Simulation summary

Formula & Symmetry & Case & Theory & Remark & Isotropic ³¹P hyperfine coupling constant [MHz] & ³¹P dipolar HFC A_dip (A∥ = A_iso + 2A_dip) [MHz] \\
\hline
Si2N2O & Cmc21 & F on O's site next to P on Si's site, charge -1, spin 1/2, about C1 symmetry, nucleus: P with 3 N at 1.74 to 2.13 Å and 1 Si at 2.49 Å, part of the defect and with the most spin & PBEsol on HSE06 geometries & this charge is never the stable one; the isotropic part lacks core polarization; in a test radical the isotropic part was over 25% off the all-electron value & 198 & 167 \\
zinc-blende GaP & F-43m & O on P's site next to Si on Ga's site, charge +1, spin 1/2, about Cs symmetry, nucleus: P with 4 Ga at 2.33 to 2.38 Å, 2.33 Å from the atom with the most spin, mean of 2 alike & HSE06 & this charge is never the stable one; the isotropic part lacks core polarization & 32.6 & 9.34 \\